At the r2SCAN level, the UNCl (100) surface (space group P4/nmm) (11.4-Å-thick slab) (remark: doubtful) shows a density of states within about 0.2 eV of the Fermi level of 0.418 states/eV per atom and a spin polarisation near the Fermi level of 100 %.

According to LDA, the (11-20) surface of ZnGeN2 (space group R3m) (6.4 Å film) (remark: doubtful: it includes the strain energy of another functional's geometry) has a surface energy of 1.45 J/m².

At the HSE06 level, a neutral native Ge interstitial (Ge_i) in Sn3GeO8 (space group Cm) (pure-element reservoirs, 36-atom supercell) (remark: doubtful: it includes the strain energy of another functional's geometry) shows a defect formation energy of 1.84 eV.

According to PBEsol, Li4Sr4AsP3 (space group Pm) has a longitudinal speed of sound in a polycrystal of 4.955 km/s, a transverse speed of sound in a polycrystal of 2.986 km/s and an elastic Debye temperature of 354.1 K.